Computed values

At the GFN1-xTB (tight binding) level, AlAs (-1% (001) biaxial strain) shows a total energy per atom referenced to zero strain of 1.093 meV per atom and a half-trace of the in-plane stress tensor (compression negative) of -0.824 GPa.